First-principles data

crystal & case & functional & remark & thermodynamic charge-state transition energy (+4/+2) measured from the valence band top of amorphous In₂O₃ [eV] \\
\hline
O vacancy decorated with NH near the interface of amorphous HfO₂ on amorphous In₂O₃ & depth in a-In₂O₃ = 0.6 Å, relative to interface 1 & TASK & one site in one model; the glass itself may hold the carrier; the passivant doesn't stay bonded at the defect; includes a wider rearrangement of the stack; the same calculation in HSE06 missed its lab check & 0.39 \\